Within r2SCAN+rVV10, rhombohedral ErSiO (No. 166) (remark: 4f levels left out) is found to have a calculated derivative of the energy gap with respect to ln V of 1.36 eV, a bandgap shift per unit pressure of -11.2 meV per GPa and a calculated change in the minimum direct gap per unit volumetric strain of -1.10 eV.

orthorhombic Cs2Te3 (No. 36) was studied in r2SCAN+rVV10, where its calculated derivative of the energy gap with respect to ln V equals -0.03 eV and its bandgap shift per unit pressure equals 1.9 meV per GPa.

tetragonal Mg4VO5 (No. 87) was studied in r2SCAN+U, where its calculated derivative of the energy gap with respect to ln V equals -6.52 eV, its bandgap shift per unit pressure equals 38.2 meV per GPa, its calculated change in the minimum direct gap per unit volumetric strain equals -6.55 eV and its increase in the magnetic moments when the cell volume grows by 1% equals 0.09 %.

Within r2SCAN, Ca2BeSi2O7 (P-421m) is found to have a calculated derivative of the energy gap with respect to ln V of -4.26 eV, a bandgap shift per unit pressure of 36.5 meV per GPa and a calculated change in the minimum direct gap per unit volumetric strain of -4.63 eV.

double perovskite Tb2NiMnO6 was studied in r2SCAN+U (remark: 4f levels left out; 4f moments left out), where its calculated derivative of the energy gap with respect to ln V equals -1.59 eV, its bandgap shift per unit pressure equals 8.1 meV per GPa and its increase in the magnetic moments when the cell volume grows by 1% equals 0.23 %.